Simulation summary

rutile GeO2, arsenic–fluorine complex (As_Ge–F_O), charge 0, atom: Ge with 5 O at 1.82 to 1.87 Å and 1 F at 1.94 Å, 1.9 Å from the defect / r2SCAN meta-GGA / net Bader charge on Ge in the ground state 2.60 e / change in Ge Bader charge relative to the perfect crystal 0.02 e
bare Ge(100), with buckled dimers (p(2×2)), surface Ge atom (bonded to 3 Ge, and to F of the adsorbate; 0.4 Å below the adsorbate-free surface's top heavy atom) beside reacted XeF2 (split into Xe (with no bond to the surface) and 2 × F (on Ge)), coverage 0.78 per nm² / r2SCAN on r2SCAN+rVV10 geometries (remark: other products may be lower) / Ge Bader charge (ground state) 0.62 e / Q_Bader of Ge (final state, incl. core-hole charge) 0.43 e